Simulation summary

Cd3HgS4 [Amm2] by GGA-PBEsol -> onset of strong absorption (10 per μm) 2.289 eV, reflectance at 589 nm 22.55 %, refractive index at 589 nm 2.751, extinction coefficient at 589 nm 0.369, refractive index at 193 nm 2.361, extinction coefficient at 193 nm 1.564
C6H4ClNO2 [P-1], at 1.5 GPa by M08-HX -> computed band gap 6.82 eV
VZnCd2Pb3 [C2/m], keeping the VZnCd2Ga3 lattice by GGA-PBEsol -> net magnetic moment 0.17 μB per atom
AgAlZrTe4 [I-4] by r2SCAN meta-GGA -> computed band gap 1.18 eV
Co2AuSn [P4/mmm] by MVS -> net magnetic moment 0.63 μB per atom
Ba2IrRhAs2F2 [P-4m2] by PET-MAD-S 1.6 (machine-learned potential) -> lowest optical phonon at the zone centre (negative if imaginary) 59.58 cm⁻¹
RuCuZn2 [Fm-3m] by GGA-PBEsol -> computed band gap 0.00 eV
VHfCN [R3m] by optB88-vdW -> formation energy -1.24 eV per atom
CuWS2Se2 [P-3m1] by r²SCAN+rVV10 -> density of states within about 0.2 eV of the Fermi level 0.765 states/eV per atom
Ir7Al3 [C2/m], +2% biaxial strain in the (010) plane, other dimensions held by optB88-vdW -> density of states within about 0.2 eV of the Fermi level 0.600 states/eV per atom
Ni3AgCu2Sb2 [R3m] by HSE06 hybrid DFT -> density of states within about 0.2 eV of the Fermi level 0.365 states/eV per atom
PbSnZnSe3 [P3m1] by r2SCAN meta-GGA (remark: doubtful: it relaxed to a cell whose proportions differ from the given one's by over 8%) -> computed smallest direct gap 0.602 eV
CaMnCl4 [P2/m] by HSE06 hybrid DFT -> computed band gap 5.00 eV
Mg2Y3 [P4/mmm], P = 1.5 GPa by MEAM (force field) -> volume 27.0 Å³ per atom
Co7NiGe4 [C2/m] by HSE03 -> computed band gap 0.00 eV
Ni6InSb [P4/mmm] by PET-OMat-S (machine-learned potential) -> formation energy -0.12 eV per atom